* Te2O3F2 in P-1, +2% biaxial strain in the (001) plane, other dimensions held: rVV10 calculated Eg (direct) 3.193 eV
* TaVSi in P4/nmm: SCAN density of states within about 0.2 eV of the Fermi energy 0.696 states/eV per atom
* Ba6Se3TeS2 in C2/m: PET-OMat-S (machine-learned potential) average volume per atom 37 Å³/atom
* C15 NbCr2 in Fd-3m, +2.4% uniaxial strain along [110]: PBEsol calculated band gap 0.0 eV
* TaGeAs in I4mm: r2SCAN+SOC (remark: doubtful: it includes the strain energy of another functional's geometry) formation energy from the elements -0.2 eV/atom
* Sn3Si7 in I-4m2, at 1 GPa: PET-OMAD-S (machine-learned potential) average volume per atom 23 Å³/atom
* ordered Ba2Zn0.5Cd0.5 in Cmmm: PBEsol formation energy from the elements -0.2 eV/atom
* B2AsN in P-4m2, +1.5% biaxial strain in the (001) plane, other dimensions held: MACE-MPA-0 (machine-learned potential) (remark: doubtful: it relaxed to a cell whose proportions differ from the given one's by over 8%) min. optical phonon freq. at Γ (imag. as negative) 315.7 cm-1